monoclinic HfO2 (P21/c), Nb on Hf's site next to Sn on Hf's site, charge -2, spin 1/2, about C1 symmetry, nucleus: Nb with 7 O at 1.95 to 2.28 Å, part of the defect and with the most spin by HSE06 hybrid DFT (remark: transition-metal guests' couplings missed their lab check; much of the isotropic part may be the PAW potential's error; the PAW potential put a test molecule's isotropic part far off; the orbital term is left out, and may be large) → ⁹³Nb Fermi contact hyperfine coupling a_iso -267 MHz
ferroelectric Pca2_1 Hf0.5Zr0.5O2(001) film sandwiched between W(110) electrodes under short-circuit conditions, 8 cation planes thick, ordered alloy, bcc W strained to fit the film, abrupt single-domain model, polarization counted from cubic fluorite, with Mg in place of all the outermost cations and 1 O removed for each outermost cation at its top interface, polarized away from the top interface, at the interface that the polarization points toward by r²SCAN+rVV10 (remark: not checked against measurements; the film became distorted at an interface) → d(outermost film cations–first electrode plane) 2.59 angstrom, rumpling of the electrode's first atomic plane 0.34 angstrom, Bader charge summed over the near half of the electrode, per interface area 0.08 e/nm², average Bader charge of the film's outermost O atoms -1.26 e, maximum height of the film's O atoms above its outermost cation plane 0.94 angstrom
dissociation of adsorbed cyclo[CH2CH2CH2CH2CH2CH2CH2CH2] into cyclo[CH2CH2CH2CH2CH2CH2CH2CH]* and H* on Pt(111) by harmonic transition-state theory on r²SCAN+rVV10//rev-vdW-DF2 (remark: the same calculation in rev-vdW-DF2 missed its lab check on barriers) → log₁₀ of the forward rate constant k_f (s⁻¹) at 200 °C 6.8, log₁₀ of the forward rate constant k_f (s⁻¹) at 300 °C 7.8, log₁₀ of the forward rate constant k_f (s⁻¹) at 400 °C 8.6, log10 k_b (s⁻¹ per site, unit coverages) at 300 °C 5.5, log10 of the probability of reaction per surface impingement from the gas at 300 °C -0.1
reaction Ru(tmm)(CO)3* → Ru(CO)3* + tmm* on Al-terminated RuAl(100) precovered with 16.1 H per nm², 1.61 nm² cell, tmm: trimethylenemethane by harmonic transition-state theory on rev-vdW-DF2 (remark: this method missed its lab check on clean surfaces' barriers; DFT didn't follow the whole path; may be too fast, as any rise to the separated fragments isn't counted) → log₁₀ of the forward rate constant k_f (s⁻¹) at 200 °C 13.0, log₁₀ of the forward rate constant k_f (s⁻¹) at 300 °C 13.0, log₁₀ of the forward rate constant k_f (s⁻¹) at 400 °C 13.0, log₁₀ of the reaction probability per gas-surface collision at 300 °C, without blocking by the layer 0.0
MoO2Br2(ads) on the mixed Mo–Si termination of tetragonal MoSi2(110) by rev-vdW-DF2 → nearest surface Si distance from adsorbate Mo 2.42 angstrom, minimum Mo(ads)-Mo(surf) bond distance 2.84 angstrom, nearest surface Mo distance from adsorbate Br 2.66 angstrom, nearest surface Si distance from adsorbate O 1.75 angstrom, nearest surface Mo distance from adsorbate O 2.02 angstrom, maximum Mo-Br bond length within the adsorbate 2.77 angstrom
clean (110)-oriented InAs surface, N atom (in C6H18HfN3; bonded to 2 C and Hf; one of 3 alike) of the adsorbed product of the step Hf(NMe2)4 → Hf(NMe2)3* + NMe2*, surface concentration Γ = 0.64 nm⁻² by r²SCAN+rVV10 (remark: the product may have lower forms) → N–C bond length 1.45 angstrom, N–Hf bond length 2.02 angstrom, z − z(top heavy atom of the adsorbate-free surface) 2.4 angstrom
an O vacancy with added 2 F near the interface of HfO2 on Ge(001), 0.4 Å into the amorphous HfO2 from interface 1, the upper (001) face of Ge against HfO2 by HISS (remark: one site in one model; a metastable level in HSE06; includes a wider rearrangement of the stack; the same calculation in HSE06 missed its lab check) → thermodynamic charge-state transition energy (-1/-2) from the top of the germanium valence band 0.90 eV
reaction NiCp(NO)* → Ni(cyclo[CCHCHCHCH])(NO)* + H* on Ni/Si-terminated NiSi(111) precovered with 2.6 Si per nm², 1.16 nm² surface supercell by rev-vdW-DF2 (remark: this method missed its lab check on clean surfaces' barriers) → transition-state energy relative to the gas-phase reactant -0.58 eV
a 6-atom Cu cluster on bare InP(110), lowest form found, unreacted with the surface by DFT (PBEsol) (remark: the same calculation in r2SCAN+rVV10 missed its lab check; may include a change of the surface itself; an atom lies within the surface; includes a change of depth between the clusters; rests on an intact structure that is metastable against reacting with the surface; the flat form isn't level) → fragmentation energy, N → 4 + 2 atoms, both fragments adsorbed 0.47 eV, fragmentation energy, N → 3 + 3 atoms, both fragments adsorbed 1.11 eV
Re-substituted 2H-WSe2 (P63/mmc, 12.5% of the W sublattice, 2.0×10²¹ dopants/cm³), layered bulk, q = 0 dopants in a periodic supercell, cell fixed at the host r2SCAN+rVV10 lattice, dopant site mm2, spin-orbit coupling not included by r²SCAN on r²SCAN+rVV10 geometries (remark: not checked against measurements; another form is close in energy, and other methods may prefer it; its carriers are neither clearly free nor bound) → shift of the valence band maximum on doping, referenced to the host atomic cores -0.113 eV, unfolded spectral weight of the valence band maximum 95 %, Re-projected weight of the valence-band edge 7.4 %
wurtzite InN, Zr substituting for In (Zr_In), in the q = +1 charge state by r2SCAN meta-GGA → on-site spring constant k_min of zirconium in the most compliant direction 21.6 eV/Å², middle eigenvalue of the on-site force-constant matrix of Zr 23.7 eV/Å², on-site spring constant k_max of zirconium in the direction of greatest stiffness 23.7 eV/Å²
ordered Hf0.5Zr0.5O2 (Pc), vacancy on the Hf sublattice (V_Hf), spin magnetic moments of 0 and 1 μB in charge states 0 and -1, respectively by HISS (remark: the same atoms are lower as another defect) → configuration-coordinate difference ΔQ between the q = 0 and q = -1 equilibrium geometries 6.02 amu^½ Å, maximum atomic displacement between charge states 0 and -1 1.02 angstrom
gaseous SnCl(NMe2), name: chloro(dimethylamido)tin by G0W0@ωB97X-D3(BJ)//ωB97X-D3(BJ) → binding energy of occupied level 1, counted from the highest, with levels of like energy grouped 8.8 eV
Nb2O5 in the amorphous state, one triplet O2 molecule, static, min.-energy site, 1 cell, d(center–nearest atom) = 2.83 Å in pristine glass, min. contact d(O···Nb) = 2.82 Å by r²SCAN+rVV10 (remark: a learned potential made the glass; the search can miss sites where the gas takes an electron or reacts) → net Bader charge on the molecule -0.01 e, molecular spin moment ratio μ_mol/μ_free 0.98, length of the intramolecular bond (r_intra) 1.223 angstrom, max. glass-atom displacement 0.07 angstrom, energy cost of deforming the glass 0.02 eV
CH3CH2I* → CH2CH2I* + H* on Ru(0001) precovered with 2.9 CH2CHCH2/nm², 1.02 nm² surface supercell by RPBE//rev-vdW-DF2 (remark: not checked against measurements; an adsorbed state may be short-lived) → surface reaction energy ΔE, each adsorbate in its own cell 1.11 eV
Si2H6* → 2SiH3* step on Si-terminated NbSi2(10-12) + 9.1 Cl/nm², 1.53 nm² surface supercell by optB88-vdW//rev-vdW-DF2 (remark: the same calculation in rev-vdW-DF2 missed its lab check on clean surfaces' barriers; the layer has a lower arrangement that the search missed; the surface itself rearranges; counts from the reactant's rearranged layer; the top may be too high, as its layer is in a higher form than the reactant's; the search may have missed a lower arrangement of the layer; may include a further rebuilding of the surface; getting through the layer probably has a higher barrier; only an estimate, as no saddle converged; it binds differently on the clean surface; the clean surface's value is doubtful) → E_TS(covered) − E_TS(clean), both relative to the gas phase 1.74 eV
4H-CSi, P–vacancy defect pair (P_C–V_C), on a hexagonal C lattice site and a quasi-cubic C lattice site, respectively, total spin moment 0 μB in the +1 charge state and 1 μB in the 0 charge state by HISS (remark: one charge is never the lowest (negative U); such barriers missed their lab check, and real ones can be far lower) → electron capture barrier from Marcus theory (initial charge state +1) 0.06 eV, classical barrier for hole capture at charge state 0 (configuration-coordinate diagram) 1.89 eV, Marcus barrier for valence-band hole capture by the 0 charge state 1.60 eV
TS1 for aqueous NH3-assisted Si–N hydrolysis of the SiCN model cluster Si(CH2SiH3)(OH)2-NHSiH3, 3 further explicit waters, etchant at 1 mol/L, associative path; at this point: Si-O forms and H transfer by B3LYP-D4/C-PCM → Si-N bond distance (bond to the leaving group) 1.754 angstrom, imaginary frequency magnitude 441 cm⁻¹, r(Si–O, forming) 1.963 angstrom, angle of the bond being formed to the leaving-group bond 85 degrees
hexagonal GaN, In–N defect pair (In_Ga–N_i), spin magnetic moments of 1 and 2 μB in charge states +2 and +1, respectively by HISS (remark: the pair isn't bound at some charges; this method missed its lab check) → (2+/+) defect level above the top of the valence band 0.63 eV, (2+/+) defect level below the bottom of the conduction band 3.43 eV
a-InGaZnO4 (low density, 4.75 g/cc), O atom (neighbours Zn at 1.98 Å (which has 4 O), Zn at 2.06 Å (5 O), In at 2.10 Å (5 O), In at 2.16 Å (5 O)), quenched structure 6, no defects, broadening of 1 eV, energy axis shifted so the ZnO peak matches experiment by LAK with a full core hole on r²SCAN geometries (remark: not checked against measurements; a learned potential made the glass) → O K-edge absorption cross section at the 1st of 3 peaks 0.95 Mb, O K-edge XANES peak height (absolute cross section, 2nd of 3 peaks) 0.68 Mb, oxygen K-edge X-ray absorption cross section at peak 3 of 3 0.58 Mb
amorphous InGaZnO_x (In/Ga/Zn molar ratio 2/3/1), O atom (bonded to 2 In and 1 Ga at 1.86 to 2.17 Å), sample 7, generated by quenching, no defect introduced by r²SCAN with semicore states (remark: such values missed their lab check; a learned potential made the glass) → oxygen-17 quadrupolar coupling C_Q 4.53 MHz
Sb2Te3, recoiling Sb atom, tetradymite structure, bonded to 6 Te, 140-atom cell at 0 K, at r2SCAN+rVV10's lattice, kicked about 3° off [10-10], 42° from pointing at a bonded neighbour, on a line that passes 2.1 Å from the Te atom 2.4 Å ahead, one trajectory after a recoil of 9.95 eV by r²SCAN molecular dynamics → recoil atom kinetic energy after 8.03 fs 9.74 eV, recoil atom kinetic energy after 10.9 fs 9.56 eV, recoil atom kinetic energy after 16.71 fs 9.03 eV, recoil atom kinetic energy after 22.72 fs 8.25 eV, recoil atom kinetic energy after 35.83 fs 6.07 eV, recoil atom kinetic energy after 51.38 fs 4.46 eV
m-O2Zr, Ge–Hf defect pair (Ge_Zr–Hf_Zr), charge +1, spin 1/2, about C1 symmetry, nucleus: Hf with 7 O at 2.02 to 2.26 Å, part of the defect, 2.13 Å from the atom with the most spin by HSE06 hybrid DFT (remark: the isotropic part lacks core polarization) → isotropic component of the ¹⁷⁷Hf hyperfine tensor -21.0 MHz, ¹⁷⁷Hf anisotropic hyperfine parameter b (A∥ = a + 2b) -0.70 MHz
amorphous In-Ga-O with In:Ga = 2:1, O atom (neighbours Ga at 1.85 Å (which has 5 O), Ga at 1.96 Å (5 O), In at 2.08 Å (5 O)), sample 5, generated by quenching, no defect introduced by LAK ΔSCF on r²SCAN geometries (remark: not checked against measurements; a learned potential made the glass) → O 1s chemical shift in binding energy, referenced to the average of all O sites in the defect-free film 0.15 eV
amorphous Ta2O5, reaction Ta-O + HBr → Ta-Br + H-O of one molecule with one Ta-O bond, at one 1.9 Å bond picked for a low transition state and for a low product, with the attacked Ta bonded to 5 O, and the leaving O to 2 Ta at an angle of 147° to the bond by r²SCAN on r²SCAN+rVV10 geometries (remark: not checked against measurements; a learned potential made the glass; the search is unsure in glasses with a metal) → energy of the pre-reaction complex relative to the gas-phase molecule and the bare glass 0.81 eV
cadmium sulfide (CdS) (P63mc), wurtzite-type, stretched along [2-1-10] with transverse and shear stresses relaxed to zero by r2SCAN meta-GGA → effective elastic modulus of the slowest sound wave at tensile strain ε = 17.5% 3.8 GPa
HCl-assisted oxidation by H2O2 in water of the Ge-Si bond in a GeH(OH)2-SiH3 cluster representing SiGe, stepwise oxidation mechanism, with 3 additional explicit waters, etchant as a preformed complex at 1 M by PBE0-D3(BJ)/SMD//B3LYP-D4 (remark: this method missed its lab check) → Gibbs free energy of the product complex relative to the separated reactants at 25 °C -439.7 kJ/mol
rutile O2Ti, Cu substituting for Ti (Cu_Ti), spin magnetic moments of 3 and 2 μB in charge states 0 and -1, respectively by HSE06 hybrid DFT (remark: the same atoms are lower as another defect; depends on the cell's size; the host also self-traps holes; from an extrapolated curve; such barriers missed their lab check, and real ones can be far lower) → classical barrier for hole capture at charge state -1 (configuration-coordinate diagram) 0.14 eV, Marcus barrier for valence-band hole capture by the -1 charge state 0.12 eV
bare InSb(110) surface, neutral Si atom on In's site, surface cell area 1.80 nm² by RPBE//r²SCAN+rVV10 (remark: r2SCAN+rVV10 missed its lab check) → total-energy difference E_surface layer − E_6th layer -0.25 eV, E_seg (layer 6 → layer 2), negative if favorable -0.04 eV, E(layer 3) − E(layer 6) -0.13 eV, energy of the atom in the fourth layer relative to the sixth layer 0.02 eV
reaction of HF(aq) with the low-k SiOCH model cluster Si(CH3)(OH)2-OSiH3 that cleaves the Si–O bond, 1 extra explicit H2O, etchant concentration 1 mol/L, stepwise via adduct by LC-ωPBE-D3(BJ)/SMD//B3LYP-D4 (remark: this method missed its lab check; the change with temperature is unreliable) → log10 of the per-bond transition state theory rate in s⁻¹ at 80 °C in 1 M etchant -1.9
H/Ge(001)-(2×1), H-covered everywhere but the reaction site, reaction AlCl3(g) → AlCl2* + Cl* (dissociative adsorption) at the two atoms of one dimer (bare Ge and bare Ge), surface cell area 2.56 nm² by r²SCAN+rVV10 (remark: not checked against measurements) → reactant adsorption energy (negative if bound) -1.84 eV, reaction energy ΔE, separated reactants → product -1.38 eV
the reaction HCOOH* → CHOH* + O* on Rh(111) precovered with 2.5 Me-amd per nm², 1.57 nm² cell, Me-amd: N,N'-dimethylacetamidinate by harmonic transition-state theory on RPBE//rev-vdW-DF2 (remark: the barrier may be too high, as the path starts above the reactants' lowest state) → log₁₀ of the forward rate constant k_f (s⁻¹) at 200 °C -5.9, log₁₀ of the forward rate constant k_f (s⁻¹) at 300 °C -3.0, log₁₀ of the forward rate constant k_f (s⁻¹) at 400 °C -0.9, log10 k_b (s⁻¹ per site, unit coverages) at 300 °C 4.3